[r²SCAN+rVV10] ferroelectric Pca2_1 Hf0.5Zr0.5O2(001) film sandwiched between Nb-terminated NbN(111) electrodes under short-circuit conditions, 8 cation planes thick, ordered alloy, rock-salt NbN strained to fit the film, abrupt single-domain model, polarization counted from cubic fluorite, polarized from bottom to top, with one O moved from the film's outermost layer into the electrode at the top interface, one per 79 Å², neutral cell (remark: not checked against measurements; an electrode reconstructed): excess Bader electron count due to the defect, summed over the bottom electrode's own atoms = 0.03, number of electrons donated by the defect to the top electrode's own atoms (Bader analysis) = -0.66, AIM charge of the moved O = -1.38 e, moved O depth into the electrode from its first metal plane = 1.60 Å